Calculated properties

m-ZrO2, Ir replacing Zr (Ir_Zr), total spin moment of 0 μB in the -1 charge state and 1 μB in the -2 charge state by r2SCAN (remark: a lower electronic state was found; one charge is never the lowest (negative U); such energies were too low in their lab check) => vertical defect-to-conduction-band transition energy, initial charge -2 3.44 eV
anatase TiO2, Fe replacing Ti (Fe_Ti), total spin moment of 4 μB in the +2 charge state and 3 μB in the +1 charge state by r2SCAN (remark: the same atoms are lower as another defect; the spin is unsure; the host also self-traps holes; such energies were too low in their lab check) => E_abs for hole photoemission to the valence band from q = +2 (vertical) 1.00 eV